Calculations on a Cl atom (bonded to Ta of the surface) of reacted InCl3 (split into Cl2In (on Ta) and Cl (on Ta)) on distorted cubic TaN(100) without adsorbates (areal coverage of 0.65 per square nanometer) with r2SCAN ΔSCF on r2SCAN+rVV10 geometries (remark: its lab check passed, but had no case like this; the thin slab distorts; the surface is metastable, as it has a lower form; the slab is probably too thin, so it may be 0.4 eV off; other products may be lower) yield a core-level Cl 2p3/2 binding energy (from the Fermi level, calibrated to one measured line) of 198.39 eV.

Calculations on an ordered monolayer of the amine C4H11N (R-NH2 → RNH2*, R = butyl) on bare (111)-oriented palladium surface (5.09 × 10¹⁴ molecules/cm², 1 per cell) with rev-vdW-DF2 (remark: this kind of calculation missed its lab check; r2SCAN+rVV10's magnetism here may be an artefact) yield a monolayer thickness (from the uncoated surface's top atom to the molecules', not counting H) of 6.6 Å.

Calculations on interstitial platinum diffusion in BN (boron nitride) (F-43m, cubic) (path: the lowest for long-range travel, charge 0) with hybrid DFT (HSE06) (remark: not checked against measurements) yield a migration barrier of 4.12 eV, a migration volume (positive if pressure raises the barrier) of -1.1 Å³, a slope of the migration barrier with tensile biaxial strain in the (001) plane (minimum over orientations) of -14 meV/%, a slope of the migration barrier with tensile biaxial strain in the (001) plane (maximum over orientations) of 104 meV/%, a slope of the migration barrier with tensile strain under uniaxial stress along [110] (minimum over orientations) of -19 meV/% and a slope of the migration barrier with tensile strain under uniaxial stress along [110] (maximum over orientations) of 59 meV/%.

Calculations on an O atom (bonded to 3 Ga; 2.88 Å from the defect) at an O vacancy holding one H (charge +1; as H on metal; the missing O was bonded to 3 Ga; nearest metals Ga at 1.9 Å, Ga at 2.2 Å, Ga at 2.5 Å, Ga at 3.4 Å and Ga at 3.4 Å) in non-crystalline In-Ga oxide of metal composition In:Ga = 1:5 with DFT (r2SCAN) (remark: not checked against measurements; a learned potential made the glass; includes a lasting rearrangement of the glass; without the cell's charged background, about 0.2 eV higher per unit of positive charge; with the core hole its sign may differ) yield an initial-state O 1s binding-energy shift (relative to its element's mean in the defect-free film) of 0.15 eV and an initial-state O 1s binding-energy shift (relative to the same atom without the defect) of 0.36 eV.

With r2SCAN on HSE06 geometries, we obtain for the Ga_Al-Ga_Al complex in alpha-alumina (R-3c, rhombohedral) (charge +1, spin 1/2, about C1 symmetry, nucleus: Al with 6 O at 1.82 to 1.99 Å, 1.86 Å from the atom with the most spin) (remark: the isotropic part lacks core polarization) an isotropic ²⁷Al hyperfine coupling a of -21.3 MHz and an axial ²⁷Al hyperfine coupling b (A∥ = a + 2b) of 0.58 MHz.

With r2SCAN+rVV10, we obtain for the band of the scissor of SH2 bonded to Zn (the higher in wavenumber of 2 such; one mode per cell) at the reacting site after the step S-H* + SiMe3(NMe2) → S-SiMe3* + HNMe2 on zinc-blende ZnS(110), with one H2S for each top Zn, a third of them split into SH and H (1.2 nm² cell) (remark: not checked against measurements; the product may have lower forms) an infrared intensity (per cell, field normal to the surface) of 0.3 km/mol.

With PBEsol + Kubo-Greenwood, we obtain for randomly distributed Al vacancies in RuAl (ruthenium aluminide) (Pm-3m, cubic) (defects on 6.1 out of 100 sites in the crystal or 12% of aluminum positions, ferromagnetic start, no atomic motion, orientational average, majority and minority spins conducting in parallel) (remark: spin mixing could raise it; relaxed without spin) a residual resistivity of 39.0 μΩ cm and a residual resistivity per defect concentration of 6.4 μΩ cm per % of sites.

With RPBE//rev-vdW-DF2, we obtain for a Co(CO)4 adsorbate on Si-terminated CoSi2(111) bearing 5.4 I atoms nm⁻² (lateral cell area: 1.12 nm²) (remark: the same calculation in rev-vdW-DF2 missed its lab check on clean surfaces) an adsorption energy (negative if bound) of 0.88 eV and a change in adsorption energy from the clean surface (positive if weaker) of 1.46 eV.